Mn-doped Σ7(111) twist grain boundary in fcc Cu, solute concentration at the boundary of 1 atom/1.16 nm² | RPBE (remark: the same calculation in r2SCAN missed its lab check) | segregation energy from a substitutional site in bulk Cu (negative if bound) (most stable site): -0.02 eV
interfacial Ru in the Cu(111)/SiO2(0001) coincidence interface (crystalline SiO2, α-quartz structure, O-terminated), 0.66 nm² of interface per solute atom, surface cell ratio 4:1, relative rotation 0°, residual SiO2 strain 2.8% / 2.8% | GGA-PBEsol (remark: not checked against measurements; an idealized interface, with no sites tried inside the SiO2) | segregation energy from a substitutional site in bulk Cu (negative if bound) (most stable site): -0.09 eV
Ni at the coincidence interface of Cu(111) with N-terminated TiN(111), one solute atom per 0.66 nm², matched at 4:3 surface cells, rotated by 30°, TiN strained by -2.4% and -2.4% | RPBE (remark: not checked against measurements; an idealized interface, with no sites tried inside the TiN) | segregation energy from a substitutional site in bulk Cu (negative if bound) (most stable site): -0.05 eV
Sn at the Cu/α-Al2O3 coincidence phase boundary, (111) plane of Cu against the Al-terminated (0001) plane of α-Al2O3, solute occupying an Cu site 1.7 Å from the interface plane, one per 0.72 nm², surface cells matched 13:4, rotated by 13.9°, Al2O3 strained -4.2% and -4.2% | r²SCAN (remark: not checked against measurements; an idealized interface, with no sites tried inside the Al2O3; the cell's two interfaces act on each other across the thin layer) | segregation energy from a substitutional site in bulk Cu (negative if bound): -0.27 eV
Cu(111)/bcc Ta(110) CSL heterointerface containing Bi, 1 solute per 0.78 nm², 14:10 surface unit cell match, twist angle 10.2°, Ta strain 3.1% and -2.7% | RPBE (remark: not checked against measurements; an idealized interface, with no sites tried inside the Ta) | segregation energy from a substitutional site in bulk Cu (negative if bound) (most stable site): -0.67 eV
Ag at the Cu(111)/TaN(0001) coincidence interface with Ta-terminated WC-type TaN, 0.66 nm² of interface per solute atom, surface cell ratio 4:3, relative rotation 30°, residual TaN strain -0.6% / -0.6% | RPBE (remark: not checked against measurements; an idealized interface, with no sites tried inside the TaN) | segregation energy from a substitutional site in bulk Cu (negative if bound) (most stable site): -0.09 eV
P at the coincidence interface of Cu(111) with Si-terminated 3C-SiC(111), one solute atom per 0.72 nm², matched at 13:9 surface cells, rotated by 13.9°, SiC strained by -1.4% and -1.4% | RPBE (remark: not checked against measurements; an idealized interface, with no sites tried inside the SiC) | segregation energy from a substitutional site in bulk Cu (negative if bound) (most stable site): -0.82 eV
Zr at the coincidence interface of Cu(111) with Ru(0001), one solute atom per 0.72 nm², matched at 13:12 surface cells, rotated by 16.1°, Ru strained by -2.7% and -2.7% | GGA-PBEsol (remark: not checked against measurements; an idealized interface, with no sites tried inside the Ru) | segregation energy from a substitutional site in bulk Cu (negative if bound) (most stable site): -1.09 eV
Ru at the coincidence interface of Cu(111) with N-terminated wurtzite AlN(000-1), one solute atom per 0.72 nm², matched at 13:9 surface cells, rotated by 13.9°, AlN strained by -2.2% and -2.2% | GGA-PBEsol (remark: not checked against measurements; an idealized interface, with no sites tried inside the AlN) | segregation energy from a substitutional site in bulk Cu (negative if bound) (most stable site): -0.23 eV
Ag at the Cu(111)/β-Si3N4(0001) coincidence interface, 0.50 nm² of interface per solute atom, surface cell ratio 9:1, relative rotation 0°, residual Si3N4 strain -0.3% / -0.3% | r²SCAN (remark: not checked against measurements; an idealized interface, with no sites tried inside the Si3N4) | segregation energy from a substitutional site in bulk Cu (negative if bound) (most stable site): -0.29 eV
Ru at the coincidence interface of Cu(111) with Ti(0001), substituting on the most compressed Cu site, one solute atom per 0.66 nm², matched at 4:3 surface cells, rotated by 30°, Ti strained by -0.6% and -0.6% | r²SCAN (remark: not checked against measurements; an idealized interface, with no sites tried inside the Ti) | segregation energy from a substitutional site in bulk Cu (negative if bound): -0.01 eV
Zr at the coincidence-type interphase boundary between (111)-oriented Cu and (0001)-oriented, Ta-terminated trigonal Ta2N, 0.72 nm² of interface per solute atom, surface cell ratio 13:9, relative rotation 13.9°, residual Ta2N strain -1.2% / -1.2% | r²SCAN (remark: not checked against measurements; an idealized interface, with no sites tried inside the Ta2N) | segregation energy from a substitutional site in bulk Cu (negative if bound) (most stable site): -0.34 eV